* Li₄CrFe₃O₈ [P2/m], (001)-plane biaxial strain: -1.6%: CHGNet 0.3.0 (machine-learned potential) strain energy 3.744 meV/atom, direction-averaged in-plane stress σip (positive for tension) -4.008 GPa
* cubic WO₃, [110], [001] shear strain component = +3%: MS0 strain energy 2.839 meV/atom, shear stress τ 2.182 GPa
* NaTbSe₂ [R-3m], +3% biaxial (11-20) strain at constant perpendicular cell length: MACE-MPA-0 (machine-learned potential) strain energy 11.65 meV/atom, direction-averaged in-plane stress σip (positive for tension) 2.216 GPa
* Bi₃SbV₄O₁₆ [P2], +1.6% biaxial (100) strain at constant perpendicular cell length: PET-OMat-S (machine-learned potential) strain energy 2.912 meV/atom, direction-averaged in-plane stress σip (positive for tension) 1.950 GPa
* CaAuSb [P63mc], +0.8% biaxial strain in the (10-10) plane: PBEsol strain energy 0.838 meV/atom, direction-averaged in-plane stress σip (positive for tension) 0.722 GPa
* stannite-type Cu₂ZnGeSe₄, +2% biaxial (100) strain at constant perpendicular cell length: PBEsol strain energy 7.704 meV/atom, direction-averaged in-plane stress σip (positive for tension) 2.760 GPa
* MnFe₆ [C2/m], +2% axial strain in the [010] direction: MACE-MPA-0 (machine-learned potential) (remark: not the ground state) strain energy 1.588 meV/atom, axial stress under uniaxial loading (tensile positive) 2.175 GPa
* fergusonite LaNbO₄, [100], [010] shear strain component = +0.75%: PBEsol strain energy 0.110 meV/atom, shear stress τ 0.346 GPa